With HSE06, we obtain for Sr2KIO6 (No. 148) a theoretical least direct gap of 5.23 eV and a theoretical band gap with spin-orbit coupling of 4.85 eV.
With r²SCAN, from the optical spectrum, we obtain for KB2P2 (No. 26) a plasma energy of the free electrons of 4.03 eV.